First-principles data

When a neutral Sn vacancy (site 3 of 5) in Mg3O8Sn5 (Pm, No. 6) (pure-element reservoirs, 32-atom supercell) is calculated with HSE06+D3(BJ) (remark: doubtful: it includes the strain energy of another functional's geometry), the formation enthalpy is 2.36 eV.

We ran LAK on the (11-20) surface of Rb2MgFeH6 (P-3m1) (9.0 Å film) (remark: doubtful: it includes the strain energy of another functional's geometry) and found that its specific surface energy is 0.41 J/m^2.